Formula & Case & Functional & Remark & Result \\
\hline
H_O in the Mo(110)/a-Al₂O₃/Mo(110) stack with 6.2 excess O per nm² & 1.0 Å from the outermost electrode layer at interface 1, site with 1 Al + 3 Mo nearest neighbours, areal density 8.9×10¹³ cm⁻² & LAK & one site in one model; only its sign was checked against measurements & shift of the electron barrier (positive if the effective work function rises) -0.04 eV \\
H-terminated Si(100)-(2×1), one H per surface dimer atom & (cyclopentadienyl)tris(dimethylamido)hafnium adsorbed, lateral cell area: 1.18 nm² & transition-state theory on rev-vdW-DF2//r²SCAN+rVV10 & not checked against measurements & log10 of the rate constant of molecular desorption in s⁻¹ (150 °C) 12.6 \\
RuCp2 adsorbed on bare GaN(10-10) & not dissociated, surface concentration 1.01E14 cm-2 & r²SCAN+rVV10 & partly dissociated, with a bond stretched by over 18% & deformation energy of the surface 1.36 eV; deformation energy of the adsorbate 3.89 eV; interaction energy of the deformed adsorbate and surface -6.93 eV; nonlocal dispersion term of the adsorption energy -0.69 eV \\
[Cr(H₂O)₆]³⁺(aq) + C₂H₂N₃⁻(aq) ⇌ [Cr(C₂H₃N₃)(OH)(H₂O)₄]²⁺(aq) + H₂O & ligand, in any protonation state: 1,2,4-triazole & ωB97M-V/C-PCM//B3LYP-D4 with no outer waters & the same calculation in ωB97M-V/SMD missed its lab check & log10 of the binding constant at 25 °C 31.0 \\